PBEsol+D3 predicts that the point defect S_O (site 2 of 4) in triclinic CaSbO4 (No. 2) (sublattice concentration 1/16) has a calculated widest gap near the Fermi level of 2.328 eV and a calculated gap between filled and empty levels of 2.328 eV. mTASK gives the point defect V_Ti (q = 0) in triclinic magnesium titanium oxide MgTiO3 (No. 2) (calculated in a cell of 30 atoms) a calculated widest gap near the Fermi level of 2.660 eV and a calculated gap between filled and empty levels of 0.497 eV. In the lab, undoped MgTiO3 (geikielite, R-3) shows a band gap of 3.7 eV. mBJ gives stannite-type SnCdCu2Se4 a calculated widest gap near the Fermi level of 0.830 eV and a calculated gap between filled and empty levels of 0.267 eV. Experimentally, it has a band gap of 0.94 eV (stannite, 300 K, direct, average or recommended value). DFT-HSE06 predicts that the point defect N_O in orthorhombic RbCs2OCl (No. 63) (sublattice concentration 1/6) has a calculated widest gap near the Fermi level of 1.282 eV, a calculated gap between filled and empty levels of 1.282 eV, a net spin moment of the cell of 1 μB and a largest spin moment on one atom of 0.904 μB. HSE06+D3 predicts that the point defect Al_In (site 1 of 7) in trigonal ordered In0.875Ga0.125Se0.625S0.375 (No. 156) (with 4.76% aluminum) has a calculated widest gap near the Fermi level of 1.327 eV and a calculated gap between filled and empty levels of 1.327 eV. PBE0 predicts that Sn substituting for Zn in InGaZnO4 (R3m) (1 in 4) has a calculated widest gap near the Fermi level of 1.891 eV and a calculated gap between filled and empty levels of 1.800 eV. In experiments on undoped InGaZnO4 (R-3m), the band gap is 3.5 eV (single crystal). mBEEF predicts that rhombohedral ordered Cd0.6Zn0.4S (No. 160) has a calculated widest gap near the Fermi level of 2.090 eV and a calculated gap between filled and empty levels of 2.090 eV. HSE06+D3(BJ) predicts that the point defect S_i (q = 0) in orthorhombic tungsten vanadium rhenium sulfide W2VReS8 (No. 25) (calculated in a cell of 24 atoms) (remark: doubtful: the cells may differ in a second way, such as a distortion that only some of them made, so their differences needn't come from the stated change) has a calculated widest gap near the Fermi level of 0.411 eV and a calculated gap between filled and empty levels of 0.411 eV.